PET-MAD-S 1.6 (machine-learned potential) gives LuScSe2 (R3m, No. 160) a cell volume per atom of 21.3 Å3/atom.